r²SCAN+rVV10 run on amorphous TiO2 surface bearing 4.1 OH groups per nm², bis(ethylcyclopentadienyl)ruthenium adsorbed on a full inhibitor layer of acetylacetone (enol) (bound by Hacac + OH* → C5H7O2* + H2O; 2.0 per nm²), A = 1.46 nm² per cell (remark: not checked against measurements; includes a rearrangement of the surface; one patch of a glass that a learned potential made) finished: molecular adsorption energy (negative if bound) = -1.12 eV
optB88-vdW//r²SCAN+rVV10 run on amorphous HfO2 surface bearing 6.7 OH groups per nm², HfCl4 adsorbed on a full inhibitor layer of 2,2,6,6-tetramethyl-3,5-heptanedione (enol) (bound by Hthd + OH* → C11H19O2* + H2O; 1.7 per nm²), less one molecule per cell,, A = 1.19 nm² per cell (remark: not checked against measurements; one patch of a glass that a learned potential made) finished: molecular adsorption energy (negative if bound) = -2.49 eV
rev-vdW-DF2//r²SCAN+rVV10 run on amorphous Al2O3 surface bearing 7.2 OH groups per nm², tetrakis(dimethylamido)molybdenum adsorbed on a full inhibitor layer of acetylacetone (enol) (bound by Hacac + OH* → C5H7O2* + H2O; 3.6 per nm²), A = 1.11 nm² per cell (remark: not checked against measurements; one patch of a glass that a learned potential made; the slab has a lower form) finished: molecular adsorption energy (negative if bound) = -0.58 eV
rev-vdW-DF2//r²SCAN+rVV10 run on amorphous SiO2 surface bearing 4.1 OH groups per nm², (cyclopentadienyl)tris(dimethylamido)hafnium adsorbed on a full inhibitor layer of trimethoxy(propyl)silane (bound by Si(nPr)(OMe)3 + H* → SiC5H13O2* + CH4O; 2.8 per nm²), A = 1.45 nm² per cell (remark: not checked against measurements; one patch of a glass that a learned potential made; the slab has a lower form) finished: molecular adsorption energy (negative if bound) = -0.64 eV
r²SCAN+rVV10 run on amorphous Si3N4 surface with 4.3 NH2 nm⁻² and 4.3 NH nm⁻², (diethylamino)trimethylsilane adsorbed, A = 1.16 nm² per cell (remark: not checked against measurements; one patch of a glass that a learned potential made; the slab has a lower form) finished: molecular adsorption energy (negative if bound) = -0.80 eV
optB88-vdW//r²SCAN+rVV10 run on clean W(110), (cyclopentadienyl)tris(dimethylamido)hafnium adsorbed on a full inhibitor layer of 2,2,6,6-tetramethyl-3,5-heptanedione (enol) (bound by Hthd → C11H19O2* + ½ H2; 1.3 per nm²), A = 1.48 nm² per cell (remark: not checked against measurements) finished: molecular adsorption energy (negative if bound) = -0.93 eV
rev-vdW-DF2//r²SCAN+rVV10 run on clean Mo(110), MoO2Cl2 adsorbed on a full inhibitor layer of isopropanol (bound by iPrOH → C3H7O* + ½ H2; 3.9 per nm²), A = 1.54 nm² per cell (remark: not checked against measurements) finished: molecular adsorption energy (negative if bound) = -0.83 eV
HSE06-D3(BJ)//r²SCAN+rVV10 run on AlN(0001), with NH2 on three in four of the top Al atoms and NH3 on the rest, methoxo(methyl)bis(methylcyclopentadienyl)hafnium adsorbed, 1.00 nm² cell (remark: not checked against measurements; the polar slab has an unscreened field) finished: molecular adsorption energy (negative if bound) = -0.91 eV